Computed values

I1 Sb1 Zn1 [No. 63] was studied in DFT-LDA, where its m_e* equals 0.12 m₀.